DFT results

r2SCAN+rVV10 gives RaNa$_{2}$P$_{2}$ (I4/mmm) a field gradient Vzz (Na) of -0.78 ×10²¹ V/m², a field gradient's asymmetry (Na) of 0.00, a quadrupole coupling size (Na) of 1.95 MHz, a highest NQR line (Na) of 0.977 MHz, a field gradient Vzz (Ra) of 24.7 ×10²¹ V/m² and a field gradient's asymmetry (Ra) of 0.00.